Q: What does r2SCAN+rVV10 give for IrTa₉Sb₂ (P3̄c1, no. 165)?
A: The rigidity modulus is 105 GPa and the Young's modulus of elasticity is 272 GPa.